First-principles data

Formula; Symmetry; Method; Shear modulus [GPa]; Young's modulus of elasticity [GPa]
Sr₂CaGeI₂; No. 12; r2SCAN+rVV10; 15; 38
Mn6Sn2C; Fm-3m; DFT (r2SCAN); 64; 155
Nb₁₂NiSi₅; No. 97; DFT (r2SCAN); 120; 300
BiScO3; Pnma; DFT (r2SCAN); 59; 149
Ni₉Pd₄SiTe₂₅; No. 143; DFT (r2SCAN); 20; 53
LiMgBeAl₂PTe₄; No. 4; DFT (r2SCAN); 23; 60
CuVO₃; No. 62; DFT (r2SCAN); 27; 68
Rb₂Sr₂GeNb₂O₁₀; No. 123; DFT (r2SCAN); 57; 143
Ba2Sc8Ir5Cu3; I4/mmm; DFT (r2SCAN); 22; 53
LiMgScTe3; P-31m; r2SCAN+rVV10; 28; 71
NaTi₉Ta₄NS₂₅; No. 1; DFT (r2SCAN); 17; 42
CaY8Mn7O24; P-1; r2SCAN+U; 72; 189
CsK₆Lu₇Hf₅O₂₄; No. 12; DFT (r2SCAN); 29; 74
K₂Cu₂HfTe₄; No. 21; DFT (r2SCAN); 13; 33
HfRu₂Ta₃O₁₂; No. 35; DFT (r2SCAN); 88; 234
LaAgTa2O7; Imma; DFT (r2SCAN); 99; 250
KLa₃Te₄; No. 166; r2SCAN+rVV10; 20; 51
Cd₂InGaGe₂N₆; No. 4; DFT (r2SCAN); 75; 195
CaPbMg₁₄Te₁₆; No. 115; DFT (r2SCAN); 10; 27
cobalt(III) oxide; No. 167; DFT (r2SCAN); 170; 424
Zr₂₆Pd₂₁Cu₅Sn₂₆; No. 146; DFT (r2SCAN); 60; 155
Fe2Pd7; Fmmm; DFT (r2SCAN); 60; 163
Sc7IrMo8O32; P2; r2SCAN+U; 67; 180
CuTi4S8; F-43m; DFT (r2SCAN); 36; 94
potassium osmate; No. 139; DFT (r2SCAN); 44; 114
Hg₃InAsSF₄; No. 156; DFT (r2SCAN); 11; 30
Hf₅Sn₃; No. 193; DFT (r2SCAN); 54; 141
Hf7Au6Al2N5; Cm; DFT (r2SCAN); 57; 152
cesium niobate; No. 57; DFT (r2SCAN); 9; 23
BaReO₄; No. 63; DFT (r2SCAN); 59; 154
CuVMo3S8; Pnnm; DFT (r2SCAN); 39; 99
ilmenite sodium antimonate; No. 148; r2SCAN+rVV10; 44; 113